DFT results

r2SCAN+rVV10 gives rhombohedral Mn3GeTe4 (R-3m, no. 166) a magnetization M of 0.0 μ_B/atom. r2SCAN+rVV10 predicts that orthorhombic KPdH4 (Cmmm, no. 65) has a max. eigenvalue of the ωp tensor of 2.81 eV. DFT (r2SCAN) gives cubic RhBi2 (Pa-3, no. 205) an E_form of -0.1 eV/atom. DFT (r2SCAN) gives monoclinic NaBeF3 (P21, no. 4) an E_form of -3.3 eV/atom.